Simulation summary

compound; symmetry; system; functional; remark; surface formation energy [J m⁻²]
(100) D022 MoNi3 surface; #139; film thickness 7.1 Å; HISS; doubtful: it includes the strain energy of another functional's geometry; 2.83